Simulation summary

Calculations on an ultrathin sheet of stannic sulfide (SnS2) (strained +3% along both in-plane axes) with DFT-LDA yield an electron affinity of 5.56 eV.

With N12-SX, we obtain for an ultrathin sheet of GaB3N2P2 (remark: doubtful) an electron affinity of 3.07 eV.